First-principles data

At the PBEsol+DMFT level, Ta4CoP (space group P4/mcc) shows a long-time d-shell moment in the paramagnet (maximum over sites) of 0.097 μ_B, a largest instantaneous d-electron local moment of 1.448 μ_B and a quasiparticle mass enhancement of 1.060.
At the HSE12 level, Hg$_{2}$SeTe (space group Pmn2$_{1}$) shows a calculated VBM–CBM gap of 0.0 eV.
At the WC level, V2RuIrRh8 (space group C2/m) shows a N(E) within ~0.4 eV of E$_{F}$ of 0.946 states/eV per atom.
According to HISS, Cu substituting for Mg (site 2 of 2) in Mg5Zn3O8 (space group I4/mmm) (1 in 10) (remark: doubtful) has a calculated largest E$_{g}$ near the Fermi energy of 4.098 eV.